DFT results

Au4Zr3Ge2 in P-62m / HSE / computed VBM–CBM gap 0.00 eV
Ca5YbO6 in C2/m / HSE / computed VBM–CBM gap 1.42 eV